Relaxed structures from a DFT study of Cd on Al's site at the Sb core of the 30° Shockley partial in AlSb (F-43m)

They can include metastable forms and reference structures, such as a clean host or a free molecule. Learned potentials proposed many of the starting structures, and made any amorphous part.

The defect in the dipole's cell (Al287CdSb288, charge -2, net moment 1 μB), relaxed in r2SCAN:
576
Lattice="23.3494 -21.4254 1.0394 22.1577 21.4254 -0.9375 0 0 17.4789" pbc="T T T"
Sb 13.627 10.269 -0.402
Al 16.161 11.14 -0.263
Al 31.299 11.142 -0.327
Sb 18.727 6.675 -0.214
Sb 26.313 6.668 -0.178
Al 21.253 7.556 -0.176
Al 28.827 7.555 -0.236
Sb 21.23 10.232 -0.19
Sb 28.794 10.226 -0.239
Al 23.754 11.119 -0.183
Sb 16.19 13.82 -0.234
Al 18.727 14.699 -0.154
Al 26.276 14.685 -0.174
Al 18.789 3.999 -0.142
Al 26.387 3.996 -0.118
Sb 23.757 13.793 -0.143
Sb 18.79 17.374 -0.06
Sb 26.299 17.356 -0.089
Al 24.01 0.431 0.037
Al 16.559 0.451 0.037
Al 21.327 18.28 -0.031
Sb 14.102 -0.492 0.105
Al 14.143 -3.166 0.286
Al 29.271 -3.118 0.253
Sb 31.912 -7.556 0.42
Sb 34.465 -3.908 0.416
Al 11.691 -6.862 0.498
Al 34.446 -6.614 0.523
Sb 11.712 -4.235 0.503
Sb 9.142 -7.632 0.647
Al 6.649 -3.163 0.79
Al 37.026 -3.067 0.911
Sb 6.692 -0.483 0.98
Al 4.249 0.476 1.062
Sb 44.877 -0.465 1.175
Al 42.385 0.444 1.237
Sb 4.581 3.136 1.336
Sb 37.193 -0.407 1.369
Al 7.159 3.983 1.376
Sb 7.25 6.675 1.491
Al 37.579 4.076 1.618
Sb 37.623 6.737 1.659
Al 9.8 7.574 1.681
Sb 35.071 3.257 1.81
Al 32.588 7.619 1.806
Sb 32.572 10.277 1.834
Al 12.344 11.172 1.756
Sb 12.512 3.021 1.902
Sb 14.907 6.669 1.856
Sb 30.096 6.678 1.94
Sb 17.431 10.24 1.934
Sb 10.451 -0.666 2.006
Al 14.986 3.981 1.985
Al 30.16 4.002 2.005
Sb 22.529 6.669 2.016
Al 17.436 7.558 1.956
Al 25.048 7.556 2.008
Sb 25.017 10.228 1.998
Al 19.962 11.124 1.994
Al 27.535 11.116 1.955
Sb 19.98 13.802 2.033
Sb 27.529 13.785 1.992
Sb 32.741 -0.453 2.12
Sb 20.082 3.111 2.065
Sb 27.655 3.106 2.07
Al 22.6 3.995 2.079
Al 22.508 14.694 2.053
Sb 22.559 17.37 2.146
Al 25.084 18.278 2.124
Sb 25.306 -0.462 2.221
Al 20.249 0.442 2.233
Al 27.814 0.434 2.182
Sb 17.753 -0.457 2.269
Al 12.857 0.424 2.267
Sb 20.393 -18.301 2.397
Al 22.914 -17.395 2.361
Sb 22.994 -14.719 2.442
Al 22.995 -6.693 2.448
Sb 22.933 -4.019 2.375
Al 17.882 -3.128 2.396
Al 25.453 -3.133 2.38
Al 17.976 -13.81 2.506
Al 25.526 -13.831 2.452
Sb 25.551 -11.151 2.482
Sb 17.982 -11.141 2.533
Al 20.499 -10.253 2.483
Al 28.086 -10.266 2.531
Sb 20.476 -7.581 2.465
Sb 28.075 -7.586 2.5
Al 15.43 -6.712 2.54
Sb 15.386 -4.042 2.483
Sb 30.565 -4.009 2.481
Al 33.092 -3.077 2.533
Al 30.607 -6.687 2.581
Al 10.413 -3.276 2.622
Al 35.055 0.718 2.619
Sb 33.157 -11.154 2.701
Al 12.944 -10.298 2.67
Sb 12.934 -7.643 2.699
Sb 35.717 -7.553 2.741
Al 7.885 -6.754 2.851
Sb 7.898 -4.096 2.921
Al 38.266 -6.702 2.981
Al 8.178 0.445 3.035
Sb 38.325 -4.022 3.073
Al 40.887 -3.147 3.174
Sb 3.055 -0.466 3.243
Al 0.572 0.454 3.305
Sb 41.144 -0.477 3.406
Al 38.649 0.396 3.508
Sb 8.518 3.081 3.549
Sb 38.799 3.097 3.753
Sb 11.076 6.606 3.896
Al 36.369 7.612 3.863
Al 11.118 3.89 3.95
Al 33.868 4.18 4.006
Sb 33.83 6.818 3.998
Al 13.608 7.54 4.018
Sb 13.612 10.242 3.967
Al 31.313 11.142 4.041
Al 28.834 7.568 4.13
Sb 28.801 10.239 4.13
Al 16.15 11.13 4.107
Sb 16.175 13.816 4.14
Sb 16.299 3.107 4.196
Sb 31.427 3.106 4.177
Al 18.814 3.997 4.245
Al 26.387 3.997 4.249
Sb 18.729 6.674 4.156
Sb 26.321 6.671 4.19
Al 21.255 7.558 4.194
Sb 21.236 10.235 4.18
Al 23.76 11.126 4.187
Sb 23.773 13.802 4.225
Al 18.715 14.694 4.221
Al 26.295 14.699 4.194
Al 31.521 0.41 4.33
Sb 23.878 3.106 4.274
Sb 18.773 17.371 4.322
Sb 26.348 17.376 4.274
Al 21.311 18.276 4.346
Sb 21.537 -0.457 4.417
Sb 29.022 -0.461 4.412
Al 16.453 0.439 4.429
Al 24.038 0.435 4.396
Sb 24.148 -18.294 4.545
Al 21.66 -3.128 4.55
Sb 13.958 -0.503 4.527
Al 19.142 -17.404 4.6
Al 26.686 -17.393 4.562
Sb 26.784 -14.714 4.641
Al 21.736 -13.828 4.635
Sb 24.263 -7.585 4.642
Sb 19.152 -4.022 4.583
Sb 26.733 -4.027 4.589
Al 29.257 -3.123 4.631
Sb 19.216 -14.725 4.674
Al 29.335 -13.84 4.701
Sb 21.755 -11.15 4.666
Sb 29.363 -11.15 4.729
Al 16.723 -10.256 4.728
Al 24.28 -10.262 4.663
Sb 16.7 -7.589 4.717
Al 19.211 -6.693 4.65
Al 26.792 -6.701 4.671
Al 14.116 -3.163 4.668
Sb 14.216 -11.159 4.831
Sb 31.914 -7.546 4.796
Sb 34.483 -3.907 4.782
Al 31.898 -10.24 4.856
Al 11.646 -6.712 4.867
Al 34.452 -6.614 4.891
Sb 11.612 -4.035 4.872
Sb 9.141 -7.62 5.02
Al 6.716 -3.145 5.149
Al 35.113 0.717 5.234
Al 37.065 -3.102 5.261
Sb 6.943 -0.464 5.259
Al 4.428 0.45 5.374
Sb 44.815 -0.467 5.572
Al 42.32 0.444 5.645
Sb 37.424 -0.475 5.719
Sb 4.641 3.123 5.677
Al 7.216 3.98 5.738
Sb 7.255 6.67 5.849
Al 37.603 4.08 5.956
Sb 37.63 6.74 6.025
Sb 35.113 3.234 6.134
Al 9.808 7.53 6.052
Al 12.344 11.164 6.127
Sb 12.422 3.051 6.221
Sb 14.905 6.662 6.236
Al 32.582 7.632 6.21
Sb 32.57 10.288 6.219
Al 14.956 3.975 6.332
Al 30.15 4.009 6.342
Sb 30.091 6.684 6.309
Al 17.439 7.553 6.326
Sb 17.43 10.235 6.301
Al 27.536 11.116 6.326
Sb 20.1 3.11 6.445
Sb 27.648 3.108 6.439
Sb 22.533 6.67 6.385
Al 25.051 7.556 6.375
Sb 25.018 10.229 6.367
Al 19.963 11.12 6.361
Sb 19.986 13.798 6.398
Sb 27.528 13.785 6.367
Al 22.515 14.695 6.418
Sb 32.959 -0.393 6.474
Al 22.613 3.996 6.455
Sb 22.576 17.371 6.505
Al 25.104 18.286 6.479
Sb 17.765 -0.46 6.605
Sb 25.274 -0.465 6.61
Al 20.261 0.439 6.583
Al 27.771 0.436 6.582
Al 22.901 -17.395 6.739
Sb 22.927 -4.021 6.749
Al 12.665 0.413 6.691
Sb 20.377 -18.301 6.774
Sb 22.99 -14.718 6.814
Al 25.522 -13.823 6.824
Sb 20.472 -7.579 6.839
Al 22.991 -6.694 6.82
Sb 15.382 -4.046 6.848
Sb 30.589 -3.985 6.847
Al 17.878 -3.13 6.758
Al 25.446 -3.134 6.753
Al 17.981 -13.806 6.872
Sb 17.982 -11.138 6.905
Sb 25.551 -11.144 6.852
Al 20.498 -10.251 6.855
Al 28.088 -10.261 6.902
Sb 28.085 -7.577 6.87
Al 15.429 -6.713 6.906
Al 33.122 -3.043 6.891
Al 12.939 -10.284 7.017
Sb 12.925 -7.626 7.017
Al 30.617 -6.668 6.953
Sb 33.168 -11.19 7.054
Sb 35.712 -7.56 7.113
Al 10.395 -3.234 7.143
Al 7.88 -6.746 7.227
Sb 7.886 -4.09 7.318
Al 38.258 -6.703 7.362
Sb 38.305 -4.02 7.469
Sb 3.127 -0.456 7.542
Al 40.865 -3.139 7.555
Sb 10.431 -0.646 7.598
Al 0.631 0.452 7.626
Al 8.064 0.455 7.551
Sb 41.05 -0.462 7.824
Al 38.548 0.471 7.966
Sb 8.474 3.096 7.955
Sb 38.779 3.145 8.136
Al 36.365 7.614 8.228
Al 11.072 3.898 8.327
Al 33.867 4.057 8.349
Sb 11.068 6.608 8.284
Sb 13.611 10.24 8.338
Sb 33.855 6.728 8.356
Al 13.605 7.54 8.397
Al 31.299 11.152 8.413
Sb 16.279 3.103 8.549
Sb 31.391 3.134 8.535
Sb 18.731 6.677 8.527
Al 28.828 7.559 8.503
Sb 28.796 10.23 8.501
Al 16.152 11.122 8.476
Sb 16.183 13.806 8.506
Al 31.606 0.472 8.616
Sb 23.884 3.103 8.649
Al 18.798 4.001 8.602
Al 26.393 3.997 8.623
Sb 26.314 6.67 8.562
Al 21.258 7.558 8.564
Sb 21.233 10.234 8.55
Al 23.758 11.124 8.556
Sb 23.765 13.8 8.596
Al 18.723 14.692 8.585
Al 26.285 14.698 8.565
Sb 26.324 17.372 8.649
Sb 29.098 -0.448 8.746
Sb 18.791 17.369 8.678
Al 21.331 18.277 8.705
Sb 14.06 -0.476 8.847
Sb 21.5 -0.459 8.799
Al 16.528 0.437 8.789
Al 24.006 0.43 8.779
Sb 24.177 -18.295 8.898
Al 26.722 -17.399 8.909
Al 21.648 -3.13 8.922
Al 19.137 -17.397 8.976
Sb 19.214 -14.719 9.046
Sb 26.791 -14.719 9
Al 21.734 -13.824 9.006
Sb 21.757 -11.147 9.035
Al 24.281 -10.257 9.033
Sb 24.268 -7.581 9.01
Al 19.199 -6.692 9.022
Al 26.796 -6.695 9.038
Sb 19.137 -4.02 8.955
Sb 26.743 -4.018 8.954
Al 14.116 -3.151 9.03
Al 29.269 -3.114 8.993
Al 29.341 -13.85 9.072
Sb 29.365 -11.159 9.095
Al 16.713 -10.26 9.099
Sb 16.687 -7.592 9.089
Sb 14.196 -11.144 9.198
Al 31.905 -10.266 9.216
Sb 31.913 -7.566 9.16
Al 11.686 -6.817 9.245
Sb 34.464 -3.913 9.156
Al 34.445 -6.619 9.263
Sb 11.678 -4.19 9.253
Sb 9.144 -7.622 9.388
Al 6.676 -3.125 9.527
Al 37.025 -3.07 9.651
Sb 6.762 -0.441 9.713
Al 4.297 0.467 9.785
Sb 44.889 -0.468 9.907
Al 42.394 0.442 9.973
Sb 37.191 -0.41 10.109
Sb 4.614 3.133 10.059
Al 7.195 3.989 10.142
Sb 7.246 6.678 10.235
Al 37.577 4.077 10.357
Sb 37.622 6.738 10.395
Al 9.802 7.53 10.444
Sb 35.07 3.257 10.55
Al 32.588 7.622 10.545
Al 12.344 11.162 10.501
Sb 12.431 3.053 10.559
Sb 14.907 6.667 10.609
Sb 32.571 10.281 10.572
Al 14.957 3.982 10.696
Al 30.161 4.004 10.745
Sb 30.097 6.679 10.68
Al 17.441 7.555 10.699
Al 25.048 7.555 10.747
Sb 17.429 10.237 10.675
Sb 25.016 10.228 10.737
Al 19.961 11.122 10.733
Al 27.534 11.117 10.694
Sb 27.527 13.785 10.732
Sb 20.09 3.108 10.803
Sb 27.657 3.107 10.812
Al 22.605 3.994 10.819
Sb 22.529 6.668 10.757
Sb 19.98 13.801 10.772
Al 22.509 14.695 10.791
Sb 10.371 -0.654 10.906
Sb 32.741 -0.453 10.858
Al 27.815 0.435 10.922
Sb 22.564 17.371 10.883
Al 25.09 18.281 10.857
Sb 17.732 -0.457 11.021
Sb 25.307 -0.462 10.96
Al 12.757 0.412 11.005
Al 20.235 0.438 10.976
Sb 20.393 -18.302 11.131
Al 22.913 -17.396 11.091
Sb 22.933 -4.02 11.114
Al 17.871 -3.128 11.137
Al 25.453 -3.133 11.12
Sb 22.995 -14.719 11.178
Al 17.976 -13.81 11.245
Al 25.526 -13.828 11.188
Sb 25.55 -11.15 11.218
Al 20.498 -10.252 11.222
Sb 20.475 -7.58 11.203
Sb 28.075 -7.587 11.237
Al 22.994 -6.693 11.187
Sb 15.373 -4.04 11.218
Sb 30.564 -4.009 11.217
Sb 17.982 -11.141 11.272
Al 28.085 -10.267 11.267
Al 15.422 -6.708 11.281
Al 30.606 -6.686 11.315
Al 33.091 -3.078 11.27
Sb 33.167 -11.189 11.428
Al 12.939 -10.283 11.411
Sb 12.922 -7.624 11.444
Al 10.399 -3.23 11.41
Al 35.054 0.718 11.358
Sb 35.716 -7.561 11.479
Al 7.88 -6.747 11.59
Al 38.265 -6.707 11.72
Sb 7.893 -4.092 11.665
Sb 38.325 -4.027 11.811
Al 40.888 -3.149 11.911
Al 8.176 0.44 11.875
Sb 3.078 -0.462 11.97
Al 0.588 0.451 12.035
Sb 41.148 -0.479 12.14
Al 38.652 0.395 12.244
Sb 8.488 3.086 12.33
Sb 38.801 3.097 12.489
Al 36.369 7.611 12.599
Al 11.091 3.878 12.689
Al 33.869 4.179 12.745
Sb 11.07 6.599 12.664
Sb 33.83 6.817 12.736
Sb 13.61 10.239 12.711
Al 13.601 7.536 12.773
Al 16.148 11.127 12.85
Al 31.312 11.14 12.78
Sb 16.279 3.102 12.91
Sb 31.428 3.106 12.917
Sb 18.724 6.668 12.899
Sb 26.32 6.67 12.929
Al 21.251 7.554 12.934
Al 28.834 7.567 12.869
Sb 21.232 10.231 12.919
Sb 28.8 10.237 12.868
Al 23.756 11.121 12.926
Sb 16.174 13.814 12.88
Al 26.287 14.693 12.933
Sb 23.879 3.105 13.015
Al 18.799 3.991 12.966
Al 26.387 3.996 12.989
Sb 23.766 13.797 12.965
Al 18.714 14.694 12.96
Sb 26.331 17.368 13.018
Al 24.039 0.434 13.134
Al 31.522 0.41 13.069
Sb 18.773 17.371 13.06
Al 21.311 18.277 13.081
Sb 21.538 -0.458 13.152
Sb 29.023 -0.462 13.15
Al 16.416 0.435 13.182
Sb 24.148 -18.295 13.269
Al 19.144 -17.405 13.336
Al 26.683 -17.391 13.276
Sb 19.151 -4.023 13.319
Sb 26.734 -4.028 13.327
Al 21.659 -3.129 13.288
Sb 13.908 -0.496 13.279
Sb 19.217 -14.726 13.411
Sb 26.785 -14.713 13.375
Al 21.737 -13.829 13.372
Sb 21.755 -11.151 13.403
Al 24.281 -10.263 13.402
Sb 24.263 -7.586 13.38
Al 19.211 -6.694 13.389
Al 26.792 -6.703 13.409
Al 14.104 -3.155 13.401
Al 29.257 -3.124 13.369
Al 29.333 -13.835 13.453
Sb 29.362 -11.146 13.464
Al 16.723 -10.257 13.466
Sb 16.701 -7.59 13.452
Sb 31.915 -7.548 13.523
Sb 34.483 -3.906 13.519
Sb 14.217 -11.161 13.564
Al 31.9 -10.242 13.579
Al 11.641 -6.707 13.627
Al 34.452 -6.613 13.627
Sb 11.602 -4.03 13.646
Sb 9.137 -7.622 13.757
Al 6.697 -3.162 13.887
Al 37.066 -3.101 13.998
Sb 6.89 -0.489 14.04
Al 35.113 0.717 13.973
Al 4.395 0.453 14.139
Sb 44.82 -0.465 14.302
Al 42.324 0.444 14.379
Sb 4.593 3.129 14.402
Sb 37.426 -0.474 14.456
Al 7.152 3.993 14.491
Sb 7.255 6.683 14.596
Al 37.606 4.078 14.694
Sb 37.632 6.738 14.761
Al 9.807 7.57 14.813
Sb 12.43 3.016 14.895
Sb 35.115 3.234 14.873
Al 32.582 7.628 14.949
Al 12.343 11.175 14.868
Al 14.929 3.95 15.046
Sb 14.89 6.648 14.986
Sb 30.09 6.682 15.049
Sb 17.426 10.229 15.042
Sb 32.57 10.283 14.957
Al 30.149 4.007 15.082
Sb 22.53 6.668 15.125
Al 17.423 7.544 15.067
Al 25.049 7.553 15.114
Sb 25.015 10.225 15.106
Al 19.959 11.116 15.1
Al 27.533 11.111 15.065
Sb 19.982 13.795 15.138
Sb 27.521 13.779 15.106
Sb 32.96 -0.393 15.212
Sb 20.087 3.11 15.174
Sb 27.647 3.106 15.18
Al 22.603 3.994 15.19
Al 22.509 14.692 15.157
Sb 22.565 17.368 15.245
Al 25.089 18.282 15.219
Sb 17.772 -0.461 15.334
Sb 25.276 -0.466 15.347
Al 20.265 0.441 15.316
Al 27.773 0.434 15.32
Sb 20.38 -18.301 15.509
Al 22.905 -17.396 15.471
Sb 22.929 -4.022 15.487
Al 17.882 -3.131 15.495
Al 25.447 -3.136 15.492
Al 12.66 0.427 15.489
Sb 22.99 -14.718 15.551
Al 17.983 -13.808 15.61
Al 25.522 -13.825 15.562
Sb 17.984 -11.139 15.643
Sb 25.553 -11.145 15.59
Al 20.5 -10.253 15.594
Al 28.09 -10.259 15.641
Sb 20.474 -7.581 15.577
Sb 28.085 -7.577 15.608
Al 15.434 -6.716 15.642
Al 22.993 -6.695 15.559
Sb 15.387 -4.049 15.573
Sb 30.59 -3.988 15.583
Al 33.123 -3.043 15.629
Al 30.62 -6.671 15.686
Sb 33.161 -11.159 15.781
Al 12.943 -10.301 15.754
Sb 12.936 -7.647 15.752
Sb 35.713 -7.551 15.85
Al 10.38 -3.26 15.928
Al 7.876 -6.761 15.965
Al 38.26 -6.697 16.101
Sb 7.869 -4.106 16.06
Sb 38.306 -4.016 16.208
Al 40.866 -3.136 16.293
Sb 3.096 -0.459 16.296
Al 7.947 0.465 16.324
Al 0.609 0.455 16.371
Sb 10.355 -0.644 16.53
Sb 41.052 -0.459 16.56
Al 38.549 0.472 16.703
Sb 8.354 3.071 16.667
Sb 38.783 3.146 16.876
Sb 11.064 6.71 17.02
Al 36.368 7.606 16.967
Cd 11.032 3.902 17.114
Al 33.867 4.055 17.088
Sb 33.855 6.725 17.095
Al 13.586 7.574 17.132
Sb 16.269 3.109 17.282
Sb 31.392 3.133 17.275
Al 31.606 0.47 17.356
Sb 23.877 3.103 17.387
Sb 21.506 -0.458 17.532
Sb 29.099 -0.451 17.485
Sb 24.162 -18.293 17.64
Al 19.143 -17.397 17.715
Al 26.705 -17.398 17.651
Sb 26.789 -14.718 17.741
Al 21.736 -13.826 17.745
Sb 24.27 -7.582 17.75
Sb 19.142 -4.022 17.691
Sb 26.744 -4.019 17.694
Al 21.652 -3.129 17.659
Sb 19.215 -14.719 17.785
Al 29.338 -13.844 17.814
Sb 29.365 -11.154 17.837
Sb 21.759 -11.149 17.774
Al 16.715 -10.263 17.837
Al 24.284 -10.259 17.773
Sb 16.692 -7.594 17.826
Al 19.203 -6.694 17.761
Al 26.798 -6.695 17.778
Sb 14.201 -11.154 17.936
Al 31.904 -10.253 17.954
